crystal & symmetry & functional & result \\
\hline
Co$_7$P$_4$ & P$\bar{6}$m2, #187 & GGA-PBEsol & average DOS within approximately ±0.4 eV of the Fermi level 1.008 states/eV per atom; spin polarization near E$_F$ -25.09 %; maximum site-projected spin moment 0.843 μB \\
Zn$_3$Zr$_3$N & Fd$\bar{3}$m, #227 & rVV10 & average DOS within approximately ±0.4 eV of the Fermi level 0.663 states/eV per atom \\